Na2ScSbS4 [P2/m]; r²SCAN; static relative permittivity 35.5
Ga$_{2}$In$_{2}$PAs$_{3}$ [R3m], at p = 2 GPa; PET-OMAD-S (machine-learned potential); mean atomic volume 24.0 A^3/atom
V8N [Fm-3m]; HSE06; calculated band-gap energy 0.00 eV
Pt$_{2}$Ga$_{3}$ [P-3m1]; HSE06; calculated band-gap energy 0.00 eV
AlMgBa [I4/mmm], ε_[110] = +2%, uniaxial; HSEsol; near-Fermi-level density of states (DOS, window half-width ≈ 0.2 eV) 0.574 states/eV per atom; strain energy per atom 1.951 meV atom⁻¹; stress along the uniaxial loading direction (positive for tension) 0.924 GPa
AlGa$_{2}$MgLa [I-4m2]; r²SCAN; ρ$_{calc}$ 5.118 g/cm^3; mean NN distance 2.738 Å; lattice parameter along the a axis 4.356 Å; unit-cell parameter c 11.27 Å; average nearest-neighbor distance at the 4-coordinate Mg site 2.684 Å
Sc3As2S [Immm], at 5 GPa; HSE06; calculated band-gap energy 0.00 eV
MgB$_{2}$F$_{8}$ [C2/m]; HSE06+D3(BJ) (remark: doubtful); E$_{form}$ -3.21 eV per atom
Ga$_{3}$Sc$_{5}$N$_{8}$ [R-3m]; PBEsol (remark: without LO-TO splitting); highest phonon wavenumber at q = 0 (without LO–TO splitting) 671 cm⁻¹
MoNb4CN4 [No. 156]; r²SCAN; near-Fermi-level density of states (DOS, window half-width ≈ 0.2 eV) 0.226 states/eV per atom
Hf$_{2}$C [P-31m], in the unit cell of Ta$_{2}$C; HSE06; near-Fermi-level density of states (DOS, window half-width ≈ 0.2 eV) 0.621 states/eV per atom
In3AlAs2SbP [Cm]; PET-OMAD-S (machine-learned potential); mean atomic volume 27.5 A^3/atom
Be$_{8}$SeO$_{7}$ [P3m1]; vdW-DF3-opt2; enthalpy of mixing ΔH$_{mix}$ from the P63mc end members BeO and BeSe 240.8 meV atom⁻¹
Ru3CdSiGe [I4/mmm]; LDA; near-Fermi-level density of states (DOS, window half-width ≈ 0.4 eV) 0.644 states/eV per atom
rutile SnO$_{2}$ [P4$_{2}$/mnm], ε_[110] = -0.8%, uniaxial; rigid-ion Morse (force field) (remark: without LO-TO splitting); highest phonon wavenumber at q = 0 (without LO–TO splitting) 867 cm⁻¹; vs measured: unstrained SnO2 (rutile, P42/mnm): highest zone-centre phonon = 776 cm⁻¹ (single crystal, B2g, Raman)
TiSiTe [P4/nmm]; vdW-DF3-opt2 (remark: doubtful: it relaxed to a cell whose proportions differ from the given one's by over 8%); calculated band-gap energy 0.00 eV
Co3Al [Fm-3m]; PBEsol; magnetic moment per atom 1.00 μB per atom
Al$_{2}$Hg$_{2}$MgBa [P-3m1], in the unit cell of BaMgAu$_{2}$Al$_{2}$; PBEsol; near-Fermi-level density of states (DOS, window half-width ≈ 0.2 eV) 0.418 states/eV per atom
Cd2ZnS3 [Cmc21]; PET-OMat-S (machine-learned potential); orientation-averaged phonon thermal conductivity at 300 K 7.756 W/(m K); average lattice thermal conductivity of the isotopically pure crystal at 300 K 8.038 W/(m K)
AuCo$_{2}$Fe$_{2}$Ti [Imm2], (001) biaxial strain, ε = +2%; CHGNet 0.3.0 (machine-learned potential); frequency of the lowest Γ-point optical mode (negative values denote imaginary frequencies) -47.63 cm⁻¹
TiSc$_{4}$O$_{8}$ [C2/m]; rigid-ion Morse (force field) (remark: doubtful: it relaxed to a cell whose proportions differ from the given one's by over 8%); B$_{0}$ 131 GPa
MgZn3O4 [P-43m], -1.5% uniaxial strain along [001]; r²SCAN; mean atomic volume 11.8 A^3/atom
NiZnP [I4/mmm]; WC; near-Fermi-level density of states (DOS, window half-width ≈ 0.2 eV) 0.245 states/eV per atom
CdZn$_{2}$Te$_{3}$ [Cmc2$_{1}$]; PBEsol; frequency of the lowest Γ-point optical mode (negative values denote imaginary frequencies) 34.22 cm⁻¹